formula, space group, method, "electrons per atom (filled shells, Lu 5d)", "band centre from the Fermi level (filled shells, Lu 5d) [eV]", "electrons per atom (filled shells, Lu 4f)", "band centre from the Fermi level (filled shells, Lu 4f) [eV]", "electrons per atom (filled shells, Ti 3d)", "band centre from the Fermi level (filled shells, Ti 3d) [eV]"
LuTiSi, P4/nmm, r²SCAN, 2.2, -2.20, 14, -4.64, 2.9, -1.47